Q: What does hybrid DFT (HSE06) give for SrPbCuO$_2$F$_2$ (space group Cmcm) (remark: doubtful: it includes the strain energy of another functional's geometry)?
A: The mixing enthalpy with respect to I4/mmm Sr$_2$CuO$_2$F$_2$ and I4/mmm Pb$_2$CuO$_2$F$_2$ is -7.177 meV/atom.